Crystal	Symmetry	Theory	Remark	Excess enthalpy over a mechanical mixture of R-3m Pb3SnS2Se2 and R-3m Pb3SnTe2Se2 [meV atom⁻¹]
monoclinic Pb6Sn2TeS3Se4	Cm	DFT-LDA	doubtful: it includes the strain energy of another functional's geometry	17.26